Calculated properties

[GGA-PBEsol] rhombohedral LaAgAl4Ge2 (R-3m, #166): lattice constant a = 4.239 Å, lattice constant c = 31.69 Å, density = 5.051 g/cm³, mean distance to the nearest neighbour = 2.641 Å, shortest distance between two atoms = 2.575 Å
[GGA-PBEsol] LaAuPb (Cmc21), Sr substituting for La, 1 in 8: lattice constant a = 4.841 Å, lattice constant b = 8.371 Å, lattice constant c = 7.806 Å, mean distance from the doped site to its 14 nearest neighbours = 3.502 Å, change in volume per atom = 0.223 %
[r²SCAN] pyrite-type magnesium peroxide, oxygen-site boron (B_{O}), site fraction 1/32: lattice constant a = 4.865 Å, mean distance from the doped site to its nearest neighbour = 1.255 Å, change in volume per atom = 1.907 %
[r²SCAN] hexagonal Hf5Ge3N (P63/mcm, #193): lattice constant a = 7.880 Å, lattice constant c = 5.580 Å
[r²SCAN] cubic Y12Ni6Sn (Im-3, #204): lattice constant a = 9.731 Å
[r²SCAN] orthorhombic BeCd4Te5 (Imm2, #44): lattice constant a = 4.483 Å, lattice constant b = 22.59 Å, lattice constant c = 6.396 Å
[r2SCAN+D3(BJ)] monoclinic HfTeSe4 (P2/m, #10): lattice constant a = 6.160 Å, lattice constant b = 3.837 Å, lattice constant c = 6.787 Å, density = 6.438 g/cm³, mean distance to the nearest neighbour = 2.698 Å, β of the conventional cell = 90.67 °
[r²SCAN] rhombohedral La8As3PSe4 (R-3m, #166), selenium-site sulfur (S_{Se}) (site 1 of 2), site fraction 1/8: lattice constant a = 8.651 Å, lattice constant c = 21.30 Å, mean distance from the doped site to its 6 nearest neighbours = 3.088 Å, change in volume per atom = -0.584 %
[r²SCAN] hexagonal CaCo2In9 (P6/mmm, #191), cobalt-site rhodium (Rh_{Co}), site fraction 1/6: lattice constant a = 8.732 Å, lattice constant c = 4.172 Å, mean distance from the doped site to its 9 nearest neighbours = 2.775 Å, change in volume per atom = 0.798 %
[r²SCAN] mitrofanovite Pt3Te4 (R-3m, #166), tellurium-site selenium (Se_{Te}) (site 1 of 2), site fraction 1/16: lattice constant a = 3.992 Å, lattice constant c = 36.94 Å, mean distance from the doped site to its 3 nearest neighbours = 2.589 Å, change in volume per atom = -0.848 %
[r²SCAN] monoclinic ordered In0.75Ga0.25As0.75Sb0.25 (Pm, #6), indium-site cadmium (Cd_{In}) (next to 2 As and 2 Sb), site fraction 1/12: lattice constant a = 7.533 Å, lattice constant b = 4.254 Å, lattice constant c = 7.566 Å, mean distance from the doped site to its 4 nearest neighbours = 2.685 Å, change in volume per atom = -0.507 %
[r²SCAN] tetragonal ordered AgAl0.5Ga0.5Te2 (I-4, #82), aluminum-site germanium (Ge_{Al}), site fraction 1/4: lattice constant a = 6.376 Å, lattice constant c = 12.18 Å, mean distance from the doped site to its 4 nearest neighbours = 2.748 Å, change in volume per atom = 0.908 %